First-principles data

Q: What does r²SCAN ΔSCF on r²SCAN+rVV10 geometries give for an N atom (bonded to 2 H and C, and to Hf of the surface) of intact adsorbed MeNH2 on amorphous HfO2 with 6.7 OH per nm² (coverage 0.84 per nm²) (remark: not checked against measurements; one small patch, and a learned potential made the glass)?
A: The core-level N 1s binding-energy shift (relative to N bonded to 2 H and C in gaseous MeNH2) is -0.19 eV, the initial-state part of the N 1s shift (relative to N bonded to 2 H and C in gaseous MeNH2) is 1.51 eV and the final-state (screening) part of the N 1s shift (relative to N bonded to 2 H and C in gaseous MeNH2) is -1.70 eV.

Q: What does HSE06 ΔSCF on r²SCAN geometries give for a boron substitutional on aluminum neighboring a gallium substitutional on aluminum in AlN (aluminum nitride) (charge 0, atom: N with 1 B at 1.67 Å, 2 Al at 1.93 Å and 1 Ga at 1.99 Å, 1.7 Å from the defect) (remark: such values missed their lab check)?
A: The core-level N 1s binding-energy shift (relative to the perfect crystal) is 0.35 eV.

Task: estimate the r²SCAN ΔSCF on r²SCAN+rVV10 geometries result for an N atom (in C7H13N2Ti; bonded to 2 H and Ti; accepting an H bond from N, donating an H bond to N) of the adsorbed product of the step N-Ti(C5H5)(NMe2)2* + NH3 → N-Ti(C5H5)(NH2)(NMe2)* + HNMe2 (earlier: TiCp(NMe2)3 binds at N-H and loses NMe2 as HNMe2) on TiN(111) with a full NH adlayer extending the nitrogen sublattice (coverage 1.08 per nm²) (remark: not checked against measurements; an idealized termination; the product may have lower forms; the hole is probably overscreened in this small cell).
Answer: core-level N 1s binding-energy shift (relative to N bonded to 3 H in gaseous NH3, after adding the adsorbate-free surface's work function) -4.90 eV and final-state (screening) part of the N 1s shift (relative to N bonded to 3 H in gaseous NH3, after adding the adsorbate-free surface's work function) -4.02 eV

Q: What does PBEsol ΔSCF on r²SCAN geometries give for a rhodium substitutional on gallium in GaN (gallium nitride) (charge +2, atom: N with 1 Rh at 1.92 Å and 3 Ga at 2.02 Å, 1.9 Å from the defect) (remark: such values missed their lab check; less sure, as charge may have moved towards the hole)?
A: The core-level N 1s binding-energy shift (relative to the perfect crystal) is 1.49 eV.